First-principles data

| formula | case | method | remark | result |
|---|---|---|---|---|
| CH3OH* → CH2OH* + H* on Ir(211) with 1.6 hfac ligands per nm² preadsorbed | 1.82 nm² cell, hfac: hexafluoroacetylacetonate | harmonic transition-state theory on optB88-vdW//rev-vdW-DF2 | the same calculation in rev-vdW-DF2 missed its lab check on clean surfaces' barriers | log10 of the forward rate constant in s⁻¹ (200 °C) 6.4; log10 of the forward rate constant in s⁻¹ (300 °C) 7.5; log10 of the forward rate constant in s⁻¹ (400 °C) 8.3; log10 of the backward rate constant in s⁻¹ (300 °C, per site at unit coverages) 3.3 |
| monoclinic zirconia | complex of substitutional Cl on the O site and substitutional Ta on the Zr site (Cl_{O}–Ta_{Zr}), charge 0, spin 1, on the O site with 3 Zr at a mean 2.09 Å, about C1 symmetry, nucleus: Cl with 1 Ta at 2.36 Å, 2 Zr at 2.44 to 2.61 Å and 3 O at 2.65 to 2.71 Å, part of the defect, 2.36 Å from the atom with the most spin | PBEsol on HSE06 geometries | the sign means little, as η is near 1 | quadrupole coupling eQVzz/h of ³⁵Cl 12.1 MHz |
| F occupying the oxygen site in amorphous 1:1:2 In-Ga-Zn oxide | nearest neighbors of the original O atom: Ga (1.92 Å), Zn (1.94 Å), Zn (2.03 Å), In (2.20 Å) | r2SCAN | a learned potential made the glass; not checked against measurements; one site in one model | Fermi level, counted upwards from the conduction band minimum, at which the ion takes two electrons and parts into a neutral O vacancy and a distant ion (charge +1) 0.67 eV |
| surface reaction HCHO(a) → HCO(a) + H(a) on the N termination of ε-TaN(10-11) | - | RPBE//rev-vdW-DF2 | not checked against measurements | reaction energy (each species adsorbed separately) -0.60 eV |